DFT results

crystal & system & method & remark & log10 of the equilibrium fractional coverage by the intact molecule, ignoring reactions (250 °C) \\
\hline
methylated amorphous SiO2 (a model of SiOCH), with 2.8 Si-CH3 and 1.4 OH per nm² & Hf(NO3)4 adsorbed, 1.45 nm² cell, gas at 10 Pa & transition-state theory on r2SCAN+rVV10 & not checked against measurements; one patch of a glass that a learned potential made; the slab may have a lower form & -5.9 \\